Computed values

RPBE//rev-vdW-DF2 gives SiH4* dissociation to SiH3* + H* on (CH3)3CN/Mo(110) with 1.7 (CH3)3CN species/nm² (1.75 nm² surface supercell) (remark: no saddle was found on the path; the clean surface's value is doubtful; the clean surface's cell may differ in width; the top lies below the separated reactants or products) a shift in the gas-referenced energy maximum of the proposed path relative to the clean surface of -0.07 eV.